Calculated properties

Compound & System & Functional & Remark & Result \\
\hline
reaction Ti(N(CH3)2)2(NH2)* → Ti(N(CH3)2)2* + NH2* on N/Ti-terminated TiN(100) & - & harmonic transition-state theory on rev-vdW-DF2 & this method missed its lab check on barriers & log10 of the forward rate constant in s⁻¹ (200 °C) -2.8; log10 of the forward rate constant in s⁻¹ (300 °C) -0.2; log10 of the forward rate constant in s⁻¹ (400 °C) 1.6; log10 of the backward rate constant in s⁻¹ (300 °C, per site at unit coverages) 8.7 \\
elementary step CH$_3$NHCH* + * → CH$_3$NHC* + H* on Co(0001) & - & harmonic transition-state theory on optB88-vdW//rev-vdW-DF2 & the same calculation in rev-vdW-DF2 missed its lab check on barriers & log10 of the forward rate constant in s⁻¹ (200 °C) 13.0; log10 of the forward rate constant in s⁻¹ (300 °C) 13.1; log10 of the forward rate constant in s⁻¹ (400 °C) 13.1; log10 of the backward rate constant in s⁻¹ (300 °C, per site at unit coverages) 6.1 \\
the reaction SiCl2I* → SiClI* + Cl* on Si-terminated tetragonal MoSi2(112) & - & harmonic transition-state theory on rev-vdW-DF2 & this method missed its lab check on barriers; the saddle has no imaginary mode on a rigid slab & log10 of the forward rate constant in s⁻¹ (200 °C) 11.4; log10 of the forward rate constant in s⁻¹ (300 °C) 11.6; log10 of the forward rate constant in s⁻¹ (400 °C) 11.7; log10 of the backward rate constant in s⁻¹ (300 °C, per site at unit coverages) 8.1 \\
SiBr$_2$Cl$_2$* → SiBrCl$_2$* + Br* on the Si-terminated Mo$_5$Si$_3$(110) surface & - & harmonic transition-state theory on rev-vdW-DF2 & this method missed its lab check on barriers; DFT didn't follow the whole path & log10 of the forward rate constant in s⁻¹ (200 °C) 9.5; log10 of the forward rate constant in s⁻¹ (300 °C) 10.1; log10 of the forward rate constant in s⁻¹ (400 °C) 10.5; log10 of the backward rate constant in s⁻¹ (300 °C, per site at unit coverages) -5.7; log10 of the reaction probability per collision from the gas (300 °C) -3.1 \\
elementary step HN(CH$_3$)$_2$* + * → N(CH$_3$)$_2$* + H* on Ir(111) & - & harmonic transition-state theory on r2SCAN+rVV10//rev-vdW-DF2 & the same calculation in rev-vdW-DF2 missed its lab check on barriers & log10 of the forward rate constant in s⁻¹ (200 °C) 2.9; log10 of the forward rate constant in s⁻¹ (300 °C) 4.8; log10 of the forward rate constant in s⁻¹ (400 °C) 6.0; log10 of the backward rate constant in s⁻¹ (300 °C, per site at unit coverages) 5.8; log10 of the reaction probability per collision from the gas (300 °C) 0.0 \\
SiHCH$_3$* → CH$_3$* + SiH* on the Si-terminated C49-TiSi$_2$(021) surface (a < c < b) & - & harmonic transition-state theory on RPBE//rev-vdW-DF2 & - & log10 of the forward rate constant in s⁻¹ (200 °C) -0.2; log10 of the forward rate constant in s⁻¹ (300 °C) 2.1; log10 of the forward rate constant in s⁻¹ (400 °C) 3.6; log10 of the backward rate constant in s⁻¹ (300 °C, per site at unit coverages) -0.5 \\
SiCl$_3$N(CH$_3$)$_2$(ads) → SiCl$_2$N(CH$_3$)$_2$(ads) + Cl(ads) on Si-terminated PtSi(011) (axes b < a < c) & - & harmonic transition-state theory on RPBE//rev-vdW-DF2 & the reactant is unbound in this method, so this means little & log10 of the forward rate constant in s⁻¹ (200 °C) 5.3; log10 of the forward rate constant in s⁻¹ (300 °C) 6.5; log10 of the forward rate constant in s⁻¹ (400 °C) 7.5 \\
SiH$_3$CH$_3$* dissociation to SiH$_2$CH$_3$* + H* on Ni-terminated δ-Ni$_2$Si(100) (cell axes ordered b < a < c) & - & harmonic transition-state theory on r2SCAN+rVV10//rev-vdW-DF2 & the same calculation in rev-vdW-DF2 missed its lab check on barriers; it probably has a faster way to split & log10 of the forward rate constant in s⁻¹ (200 °C) 11.2; log10 of the forward rate constant in s⁻¹ (300 °C) 11.6; log10 of the forward rate constant in s⁻¹ (400 °C) 11.8; log10 of the backward rate constant in s⁻¹ (300 °C, per site at unit coverages) 6.5; log10 of the reaction probability per collision from the gas (300 °C) 0.0 \\
cyclo[CH(SiH)CHCHCHCH]_ads → Cp_ads + SiH_ads on IrSi(011) (Si termination, b < a < c) & - & harmonic transition-state theory on r2SCAN+rVV10//rev-vdW-DF2 & the same calculation in rev-vdW-DF2 missed its lab check on barriers; the saddle has no imaginary mode on a rigid slab & log10 of the forward rate constant in s⁻¹ (200 °C) 8.5; log10 of the forward rate constant in s⁻¹ (300 °C) 9.3; log10 of the forward rate constant in s⁻¹ (400 °C) 9.8; log10 of the backward rate constant in s⁻¹ (300 °C, per site at unit coverages) 11.8 \\
CH$_2$C(O)CHC(CH$_2$)O* fragmentation step giving CH$_2$C(CH)O* + CH$_2$CO* on an Ni(111) slab & - & harmonic transition-state theory on rev-vdW-DF2 & this method missed its lab check on barriers & log10 of the forward rate constant in s⁻¹ (200 °C) 2.4; log10 of the forward rate constant in s⁻¹ (300 °C) 4.4; log10 of the forward rate constant in s⁻¹ (400 °C) 5.8; log10 of the backward rate constant in s⁻¹ (300 °C, per site at unit coverages) 10.1 \\
elementary step CH$_3$CHCH$_2$* + * → CH$_3$CCH$_2$* + H* on Cu(111) & - & harmonic transition-state theory on r2SCAN+rVV10//rev-vdW-DF2 & the same calculation in rev-vdW-DF2 missed its lab check on barriers & log10 of the forward rate constant in s⁻¹ (200 °C) -0.4; log10 of the forward rate constant in s⁻¹ (300 °C) 1.9; log10 of the forward rate constant in s⁻¹ (400 °C) 3.6; log10 of the backward rate constant in s⁻¹ (300 °C, per site at unit coverages) 6.7; log10 of the reaction probability per collision from the gas (300 °C) -8.9 \\
reaction TaCp(CO)* → Ta(Cp)* + CO* on Al-terminated Al3Ta(110) & - & harmonic transition-state theory on r2SCAN+rVV10//rev-vdW-DF2 & the same calculation in rev-vdW-DF2 missed its lab check on barriers; a much lower path may exist; an earlier saddle may be higher & log10 of the forward rate constant in s⁻¹ (200 °C) -6.3; log10 of the forward rate constant in s⁻¹ (300 °C) -2.9; log10 of the forward rate constant in s⁻¹ (400 °C) -0.4; log10 of the backward rate constant in s⁻¹ (300 °C, per site at unit coverages) 6.8 \\
CHCCHCHCC* fragmentation step giving CCHCHCC* + CH* on an Ru(10$\bar{1}$1) slab & - & harmonic transition-state theory on r2SCAN+rVV10//rev-vdW-DF2 & the same calculation in rev-vdW-DF2 missed its lab check on barriers & log10 of the forward rate constant in s⁻¹ (200 °C) 3.3; log10 of the forward rate constant in s⁻¹ (300 °C) 5.1; log10 of the forward rate constant in s⁻¹ (400 °C) 6.5; log10 of the backward rate constant in s⁻¹ (300 °C, per site at unit coverages) -1.0 \\
decomposition of adsorbed CH$_2$OH to adsorbed CH$_2$ and adsorbed OH on Al/Ir-terminated IrAl(110) & - & harmonic transition-state theory on rev-vdW-DF2 & this method missed its lab check on barriers & log10 of the forward rate constant in s⁻¹ (200 °C) 8.9; log10 of the forward rate constant in s⁻¹ (300 °C) 9.7; log10 of the forward rate constant in s⁻¹ (400 °C) 10.2; log10 of the backward rate constant in s⁻¹ (300 °C, per site at unit coverages) 6.1 \\
bond scission in SiCl$_3$N(C(CH$_3$)(NCH(CH$_3$)$_2$))(CH(CH$_3$)$_2$)* giving iPr-amd* + SiCl$_3$* on CoSi(100) with mixed Co/Si termination & iPr-amd: N,N'-diisopropylacetamidinate & harmonic transition-state theory on RPBE//rev-vdW-DF2 & a lower, chelated state may have been missed; only an estimate, as no saddle converged; further bonds break past the saddle; the reactant is unbound in this method, so this means little & log10 of the forward rate constant in s⁻¹ (200 °C) -7.5; log10 of the forward rate constant in s⁻¹ (300 °C) -4.3; log10 of the forward rate constant in s⁻¹ (400 °C) -2.0 \\
elementary step SiCl$_3$* + * → SiCl$_2$* + Cl* on Mo(321) & - & harmonic transition-state theory on optB88-vdW//rev-vdW-DF2 & the same calculation in rev-vdW-DF2 missed its lab check on barriers; a reactant or product has no intact minimum; further bonds break past the saddle & log10 of the forward rate constant in s⁻¹ (200 °C) 12.0; log10 of the forward rate constant in s⁻¹ (300 °C) 12.1; log10 of the forward rate constant in s⁻¹ (400 °C) 12.2 \\